DFT results

crystal, symmetry, system, method, remark, result
NpAl3, Pm-3m, "Zr substituting for Np, 1 in 8", DFT (r2SCAN), not the ground state, density of electronic states g(E) within roughly 0.4 eV on either side of the Fermi level 0.829 states/eV per atom; spin polarization ratio near the Fermi energy 50.03 %; net spin magnetisation per cell 26.58 μ_B; largest atomic spin magnetic moment 3.428 μ_B
Ag2 Ba1 Hf1 Se4, #23, "(001) slab, 12.7 Å thick layer", hybrid DFT (HSE06), -, ionization energy 5.5 eV
F6 Li2 Te1, #162, -, DFT (r2SCAN), doubtful, effective mass of electrons 1.68 m_e
Ba1 P2 Pd2 Sr1, #164, "(11-20) slab, 4.1 Å thick layer", HISS, -, density of electronic states g(E) within roughly 0.2 eV on either side of the Fermi level 0.329 states/eV per atom
Au1 In1 Ni2, #119, -, MACE-MPA-0 (machine-learned potential), -, single-crystal elastic constant C44 50.50 GPa; ν (Hill average) 0.387
Tl2CuAsO4, P21, "neutral Tl vacancy (3-fold site), 32-atom cell", DFT (LDA), -, calculated largest spacing between adjacent energy levels near the Fermi level 1.926 eV; calculated occupied-unoccupied gap 0.000 eV
Pt1 Se6 Sn1 V1, #8, "two-dimensional structure, 1L nanosheet", HSE06+D3(BJ), -, calculated electronic band gap 0.9 eV
Ta8 Ti1, #139, "(110) slab, 13.9 Å thick layer", vdW-DF, -, calculated electronic band gap 0.0 eV
As1 Li6 Sb1, #187, "(11-20) slab, 6.7 Å thick layer", mBEEF, -, calculated smallest direct gap 1.368 eV
Al1 Au2 La1 Zn1, -, "slab cut parallel to the (100) plane, thickness t ≈ 8 Å", hybrid DFT (HSE06), -, calculated electronic band gap 0.0 eV
InAl7N8, Pm, "C substituting for N (site 2 of 8), 1 in 16", hybrid DFT (HSE06), "doubtful: the k-mesh, or the interpolation on it, may be too coarse", calculated largest spacing between adjacent energy levels near the Fermi level 2.619 eV; calculated occupied-unoccupied gap 0.000 eV
Ag5 In3, #156, "substitutional Pt on the Ag site (Pt_Ag) (site 3 of 5), 1 out of 20", PET-OMat-S (machine-learned potential), -, substitution energy E_sub 0.2 eV
Ba1 Cu2 Ni1, #166, "(11-20) slab, 6.2 Å thick layer", DFT-PBEsol, -, specific surface energy 1.1 J m⁻²
Co3 Fe1 Pt1, #11, -, PBEsol+SOC, -, density of electronic states g(E) within roughly 0.2 eV on either side of the Fermi level 0.981 states/eV per atom; largest atomic spin magnetic moment 2.721 μ_B; maximum magnitude of the site-projected orbital moment 0.080 μ_B
Cu1 Pt5 W4, #123, -, MACE-MPA-0 (machine-learned potential), -, softest optical mode frequency at q = 0 (negative if unstable) 39.19 1/cm
Mo2 S1 Se1 Te2, #12, -, mBEEF, doubtful, effective mass of electrons 0.66 m_e
C4 Mo1 N1 Ti4, #166, "substitutional W on the Mo site (W_Mo), 1 out of 4", hybrid DFT (HSE06), -, density of electronic states g(E) within roughly 0.4 eV on either side of the Fermi level 0.251 states/eV per atom
Ca1 Ge2, -, "slab cut parallel to the (11-20) plane, thickness t ≈ 10 Å", DFT (r2SCAN), -, density of electronic states g(E) within roughly 0.2 eV on either side of the Fermi level 0.537 states/eV per atom
Mn1 Pt2 Ta1, #139, -, DFT-PBEsol, -, softest optical mode frequency at q = 0 (negative if unstable) 111.0 1/cm
RbTl2InBr4, P2/m, "neutral Tl-on-Br antisite (next to 1 In, 2 Rb and 3 Tl), 32-atom cell", DFT (r2SCAN), doubtful, calculated largest spacing between adjacent energy levels near the Fermi level 1.081 eV
Ca1 N6 Zr5, #12, -, PET-MAD-S 1.6 (machine-learned potential), without LO-TO splitting, ω_max(Γ) 532 1/cm
Cd4 Hg1 S4 Se1, #8, "(010) slab, 8.3 Å thick layer", DFT (r2SCAN), -, specific surface energy 0.4 J m⁻²
Ca1 Se4 Y2, #10, -, DD-RSH-CAM, -, calculated largest spacing between adjacent energy levels near the Fermi level 2.390 eV; calculated occupied-unoccupied gap 2.390 eV
Mo4 S1 Se5 Te2, #1, "neutral Se monovacancy (V_Se) (site 5 of 5), 24-atom supercell", AK13, -, calculated occupied-unoccupied gap 0.000 eV